Calculated properties

MgCd4O5 [P-6m2] was studied in r2SCAN, where its net magnetic moment μ equals 0.0 μB per atom.

Pd<sub>4</sub>Sc<sub>5</sub>Si<sub>6</sub> [Immm] was studied in phonons alone in PBEsol, at 300 K, where its electron mean free path at 300 K equals 7.5 nm.

Sc4ZnAl3 [R-3m] was studied in r2SCAN, where its formation energy from the elements equals -0.5 eV/atom.

La2Bi2O7 [Fd-3m] was studied in r2SCAN, from the optical spectrum, where its free-carrier plasma frequency ω<sub>p</sub> equals 1.74 eV.

Cu<sub>8</sub>Rh [I4/mmm] was studied in phonons alone in r2SCAN, at 300 K, where its conduction-electron mean free path at 300 K calculated with r2SCAN plus any correction for spin-orbit interaction equals 21.5 nm and its phonon-limited electrical resistivity at 300 K (r2SCAN, including any spin-orbit correction) equals 4.51 uOhm cm.

Within r2SCAN, BIr<sub>3</sub>Sc [Pm-3m] is found to have a formation energy from the elements of -0.7 eV/atom.

Within r2SCAN with independent particles and HSE06's gap, GaO<sub>3</sub>Sc [C2/m] (gap: HSE06, wavelength: 589, thickness: 500) is found to have a difference in optical absorption threshold between polarizations of 0.38 eV, an absorption coefficient at 589 nm of 0.00 per μm, a theoretical maximum solar cell efficiency for a film 500 nm thick of 0.0 %, an ε<sub>∞</sub> (IPA) of 3.56 and a reciprocal dispersive power of 42.7.

Within r2SCAN, a CuHg<sub>2</sub>InS<sub>4</sub>(102) slab [I-42m] is found to have a surface energy per unit area of 0.4 J/m².

BeTe [F-43m] was studied in DD-RSH-CAM with spin-orbit coupling, where its calculated E<sub>g</sub>^dir − E<sub>g</sub> (DD-RSH-CAM) equals 1.78 eV.

Within r2SCAN, N<sub>4</sub>YZr<sub>3</sub> [Cmmm] is found to have a formation energy from the elements of -1.9 eV/atom.

Within AMSET (on r2SCAN's bands), CdMg<sub>3</sub>O<sub>4</sub> [Cm] is found to have an electron drift mobility in the photodiode of 113.3 cm²/Vs and a hole drift mobility in the photodiode of 3.4 cm²/Vs.

double perovskite YNMO was studied in HSE06, on the structure from r2SCAN+U, of the electrons alone, at long wavelengths, where its real part of the refractive index equals 2.299 and its optical birefringence equals 0.054.

Within MPB, on r2SCAN+rVV10 with the gap of HSE06, copper zinc silicon selenide (Cu<sub>2</sub>ZnSiSe<sub>4</sub>) [Pmn2<sub>1</sub>] is found to have a lower wavelength bound of a waveguide's anomalous-dispersion regime of 836 nm.

Within r2SCAN, intrinsic part, bands filled at 300 K, Ge<sub>3</sub>Ni<sub>2</sub>Y<sub>3</sub> [Cmcm] is found to have a collinear spin Hall conductivity from r2SCAN with spins parallel to the spin current of 26 ħ/e S/cm and a spin Hall conductivity (r2SCAN) of 22 ħ/e S/cm.

Experiment gives MgB4 (Pnma) a formation enthalpy of -105.02 kJ/mol (powder, 298.15 K, equilibrium pressure). Within HSE06, magnesium tetraboride (MgB<sub>4</sub>) [Pnma] is found to have a formation energy from the elements of -0.2 eV/atom.

Within r2SCAN, with a whole hole, FLi<sub>2</sub>N<sub>2</sub>Ta [Pmmn] is found to have a σ<sub>abs</sub> at the first N K-edge XAS peak (FCH) of 1.279 Mb, a position of the first N K-edge XANES peak (full core hole) of 397.81 eV, a N K-edge E<sub>0</sub> (first inflection, FCH) of 397.0 eV and a position of the most intense feature in the nitrogen K-edge spectrum calculated with a full 1s hole of 402.9 eV.